First-principles data

compound & symmetry & theory & remark & result & experimental value \\
\hline
TaFePt14 intermetallic & No. 123 & HISS & - & largest on-site spin moment 3.906 μB & - \\
γ2-Mn5Al8 & R3m & r2SCAN+rVV10 & doubtful: it includes the strain energy of another functional's geometry & enthalpy of formation -0.2 eV atom⁻¹ & formation enthalpy -40.8 kcal/mol (298 K) \\